Nb2MoCu [#123] by WC => density of states within about 0.2 eV of the Fermi level 0.833 states/eV per atom, mean Fermi velocity 3.491 10⁵ m/s
Co4PtPd2Ni3 [#99], under 5 GPa by v2-sregTM => density of states within about 0.2 eV of the Fermi level 0.980 states/eV per atom, spin polarisation near the Fermi level -63.94 %, largest spin moment on one atom 1.879 μB
Zr4C2NO [#74] by GGA-PBEsol => formation energy -1.7 eV per atom
BaYBS4 [C2/m], on the lattice of BaBiBS4 by HSE06 => mean distance to the nearest neighbour 2.249 Å, mean distance from the Y site to its 3 nearest neighbours 2.752 Å